r2SCAN gives half-Heusler NiPbTi (space group No. 216) a net spin moment of 0.0 μB/atom.
r2SCAN gives Ge2S5Sr (space group No. 5) a net spin moment of 0.0 μB/atom.
PBE gives PtSrTe (space group No. 216) a formation energy of -0.9 eV per atom.
r2SCAN gives Fe6GaZn (space group No. 187) a net spin moment of 1.9 μB/atom.
r2SCAN gives AlCu3Pa2 (space group No. 194) a net spin moment of 0.3 μB/atom.
HSEsol gives Cl3CsTl (space group No. 225) a cell volume per atom of 34 Å³/atom.
PBE gives Be2F7Y (space group No. 65) a cell volume per atom of 21 Å³/atom.
HSE06 predicts that Cl7Ta3 (space group No. 64) has a calculated energy gap of 1.8 eV.
PBE gives Sc3MgNi2B4 (space group Pmmm) a net spin moment of 0.0 μB/atom.
r2SCAN+rVV10 gives NaPtRbS2 (space group No. 36) a density of 5.23 g/cm³, a signed distance to the hull of all other phases (positive above) of 35 meV atom⁻¹ and a cohesive energy per atom of 3.87 eV per atom.
r2SCAN gives Ba2Cd3Mg14 (space group No. 166) a calculated energy gap of 0.0 eV.
PBEsol against the same mixture predicts that LuZrNS2 (space group P21/c) (compare: mixture) has a PBEsol decomposition energy ΔE_decomp (compound minus competing-phase mixture) of 71 meV atom⁻¹.